Computed values

surface-hydroxylated m-ZrO2(-111) (4.5 OH_br/nm²), surface Zr atom (bonded to 6 O, and to S of the adsorbate; 1.6 Å below the adsorbate-free surface's top heavy atom) beside intact adsorbed PhSH, coverage 0.75 per nm² | PBEsol ΔSCF on r2SCAN+rVV10 geometries (remark: its lab check passed, but had no case like this; at best metastable, as a reacted form is lower; less sure for a transition metal in a compound) | Zr 3d5/2 core-level shift with respect to the substrate line: -0.29 eV
α-cristobalite SiO2(101) surface with 4.9 F atoms per nm², Zr atom (in C6H18N3Zr; bonded to 3 N, and to F and O of the surface) of reacted Zr(NMe2)4 (split into C6H18FN3Zr (with F from the slab, on O and Si) and C2H6N (on Si)), coverage 0.61 per nm² | PBEsol ΔSCF on r2SCAN+rVV10 geometries (remark: not checked against measurements; other products may be lower; less sure for a transition metal in a compound) | core-level Zr 3d5/2 binding-energy shift relative to Zr bonded to 4 N in gaseous Zr(NMe2)4: 2.21 eV
pristine NiSi(010) in the Pnma setting with b as the smallest lattice parameter, Zr atom (bonded to 3 N and 5 C, and to Si and Ni of the surface) of intact adsorbed ZrCp(NMe2)3, coverage 0.44 per nm² | r2SCAN ΔSCF on r2SCAN+rVV10 geometries (remark: not checked against measurements; the thin slab distorts; the surface is metastable, as it has a lower form; partly dissociated, with a bond stretched by over 18%; less sure for a transition metal in a compound) | core-level Zr 3d5/2 binding-energy shift (relative to Zr bonded to 3 N and 5 C in gaseous ZrCp(NMe2)3, after adding the adsorbate-free surface's work function): 0.14 eV | initial-state part of the Zr 3d5/2 shift (relative to Zr bonded to 3 N and 5 C in gaseous ZrCp(NMe2)3, after adding the adsorbate-free surface's work function): 2.71 eV | final-state (screening) part of the Zr 3d5/2 shift (relative to Zr bonded to 3 N and 5 C in gaseous ZrCp(NMe2)3, after adding the adsorbate-free surface's work function): -2.57 eV